Computed values

| formula | system | method | remark | result |
|---|---|---|---|---|
| hydroxylated (0001) face of hexagonal wurtzite ZnO with OH in bridging positions at 5.6 groups per nm² | reaction aniline → NHPh* + H* (by N-H scission), A = 1.08 nm², P = 10 Pa | transition-state theory on r2SCAN+rVV10 | this method missed its lab check on sticking probabilities; includes a rearrangement of the surface; the polar slab has an unscreened field | log10 of the prefactor of the reaction from the adsorbed state in s⁻¹ at 250 °C 13.1; log10 of the surface reaction rate constant relative to the adsorbed state, k in s⁻¹, T = 250 °C 10.5 |
| gas-phase reaction SiH3N(C(CH3)(NCH3))(CH3) → HMe-amd + SiH2 | HMe-amd: N,N'-dimethylacetamidine | PBE0-D3(BJ) | the same calculation in ωB97M-V missed its lab check on main-group barriers; the saddle lies below the separated products | activation enthalpy at 298 K (one step) 126.3 kJ mol⁻¹; entropy of activation at 298 K and 1 bar for a single step -6 J/(mol K) |
| gaseous CoCl(CO)2 | name: dicarbonylchlorocobalt | ωB97M-V//ωB97X-D3(BJ) | - | weight of Co-centered 3d orbitals in the vertical-ionization hole orbital 76 %; weight of Cl-centered 3p orbitals in the vertical-ionization hole orbital 13 %; weight of C-centered 2p orbitals in the vertical-ionization hole orbital 6 %; weight of O-centered 2p orbitals in the vertical-ionization hole orbital 4 %; rms radius of the orbital vacated by ionization without geometry relaxation 1.3 Å |
| monoclinic hafnium dioxide | point defect Al(Hf), charge 0, spin 1/2, about C1 symmetry, nucleus: O with 1 Al at 1.85 Å and 2 Hf at 2.03 to 2.13 Å, 2.65 Å from the atom with the most spin | r2SCAN on HSE06 geometries | a lower, rearranged state exists | ¹⁷O NQCC -0.86 MHz; ∫(ρ↑ − ρ↓) dV over the atom's Voronoi cell 0.056 electrons |
| vanadium on W's site in free-standing monolayer WS2 (2H) under 2% biaxial compression | - | HSE | such sites, shapes and spins missed their lab check | μ_spin, net, at charge -1 0.0 Bohr magnetons; shortest V–S interatomic distance at charge -1 2.32 Å; Bader charge of the V atom in charge state -1 1.42 e |
| (110) face of bare molybdenum | ordered monolayer of the thiol C12H10S (R-SH → RS* + ½ H2, R = biphenyl-4-yl), 2-molecule cell, 4.77 molecules/nm² | optB88-vdW on rev-vdW-DF2 geometries | this kind of calculation missed its lab check; such changes were mostly too negative; noisy by about 0.05 eV | Φ_coated − Φ_uncoated -1.61 eV |
| SiO2-covered Si(001) | O atom (bonded to 2 Si at 1.58 to 1.81 Å with an angle of 139°; 0.0 Å from the defect's centre; 4.0 Å into the amorphous SiO2 from the interface) at an O dangling bond (backed by one Si) (charge -1; 4.0 Å into the amorphous SiO2 from the interface) in a stack | HSE06 ΔSCF | atoms' shifts narrowly missed their lab check; one small model of the interface | change in the same atom's O 1s binding energy on introducing the defect -2.53 eV |
| (321) twin boundary in rutile SnO2 | - | HSE | not checked against measurements | separation work 1.82 J/m^2 |
| Si(110) (rest of the surface covered with H) | reaction GeH3SiH3(g) → GeH2SiH3* + H* (dissociative adsorption) at two bonded surface atoms (bare Si and bare Si), cell area 1.25 nm² | transition-state theory on rev-vdW-DF2//r2SCAN+rVV10 | r2SCAN+rVV10 missed its lab check on barriers | log10(k_f/s⁻¹) at 800 °C starting from the adsorbed pre-reaction complex 10.7; log10(k_f/s⁻¹) at 1000 °C starting from the adsorbed pre-reaction complex 11.0 |
| amorphous InGaZnO4 with 6.9 OH groups/nm² | surface O atom (bonded to Ga, and to Si of the adsorbate; 0.4 Å above the adsorbate-free surface's top heavy atom) beside the adsorbed product of the step O-H* + Si2Cl6 → O-Si(SiCl3)Cl2* + HCl (SiCl3 = trichlorosilyl), adsorption density 0.86 nm⁻² | r2SCAN ΔSCF on r2SCAN+rVV10 geometries | its lab check passed, but had no case like this; one small patch, and a learned potential made the glass; the surface is metastable, as it has a lower form; the product may have lower forms | O 1s core-level binding energy (CLBE, from the surface's pre-adsorption vacuum level, aligned to one measured peak) 536.46 eV; XPS chemical shift of O 1s from the substrate component 1.91 eV; initial-state part of BE(O 1s) − BE(substrate O 1s) 0.87 eV; relaxation contribution to the O 1s chemical shift with respect to the substrate peak 1.04 eV |
| α-cristobalite SiO2(101) with 4.9 Q³ silanols/nm² | C atom (in C7H9O2Si; bonded to 3 H and O) of the adsorbed product of the step O-SiPh(OMe)2* + H2O → O-SiPh(OH)(OMe)* + MeOH (earlier: SiPh(OMe)3 binds at O-H and loses OMe as MeOH), adsorption density 0.61 nm⁻² | r2SCAN+rVV10 | the product may have lower forms | bonded C–H distance 1.09 Å; bonded C–O distance 1.44 Å; height z (z = 0 at the top heavy atom of the adsorbate-free surface) 1.6 Å |
| Si⁻ production from gas-phase SiN by electron attachment with N atom loss | parent molecule: silicon mononitride | ωB97M-V//ωB97X-D3(BJ) | not checked against measurements; unsure, as CCSD(T) disagrees | thermodynamic threshold (T = 0 K) 3.30 eV |